Calculated properties

Task: estimate the PBE result for VPd3 (Pm-3m).
Answer: magnetic moment per atom 0.0 μB per atom

Task: estimate the r2SCAN+rVV10 result for AsGaTeZn (Pmn2_1, orthorhombic).
Answer: magnetic moment per atom 0.0 μB per atom

Q: What does r2SCAN give for PbZr5 (P-62m, hexagonal)?
A: The magnetic moment per atom is 0.0 μB per atom.

Task: estimate the PBE result for LaO4Sc2 (Cmcm, orthorhombic).
Answer: magnetic moment per atom 0.0 μB per atom

Task: estimate the r2SCAN+rVV10 result for Pb3Bi2Te2Se4 (R-3m).
Answer: magnetic moment per atom 0.0 μB per atom

Task: estimate the PBE result for CaSn3Sr5 (Imm2, orthorhombic).
Answer: magnetic moment per atom 0.0 μB per atom

Task: estimate the PBE result for Mn2O6Te (Pmn2_1, orthorhombic).
Answer: magnetic moment per atom 0.0 μB per atom

Task: estimate the r2SCAN result for As2FeK2 (Ibam, orthorhombic).
Answer: magnetic moment per atom 0.0 μB per atom

Task: estimate the r2SCAN+U result for BeCr2O4 (Fd-3m).
Answer: magnetic moment per atom 0.0 μB per atom

Task: estimate the r2SCAN result for Mg5Pb (R3, rhombohedral).
Answer: magnetic moment per atom 0.0 μB per atom

Task: estimate the PBE result for BNa3S3 (R32, rhombohedral).
Answer: magnetic moment per atom 0.0 μB per atom

Q: What does r2SCAN give for CuFe2NaS4 (P2_1/m, monoclinic)?
A: The magnetic moment per atom is 0.0 μB per atom.